triclinic AgBiP2S6(101) [P-1], terminated by AgS2 over Bi
functional: r2SCAN+rVV10
outward relaxation of surface S atoms relative to the slab center: 0.07 Å
outward relaxation of surface Ag atoms relative to the slab center: -0.94 Å

SrMg3SiN4 [I41/a], Mg vacancy, site 16f at 0.02 0.41 0.56, in the growth that favours it most
functional: r2SCAN with HSE06 band edges
E_f(q = +4, EF = E_VBM): 1.44 eV
E_f(q = +3, EF = E_VBM): 2.07 eV
E_f(q = +2, EF = E_VBM): 2.76 eV
E_f(q = -1, EF = E_VBM): 5.11 eV
E_f(q = -2, EF = E_VBM): 6.34 eV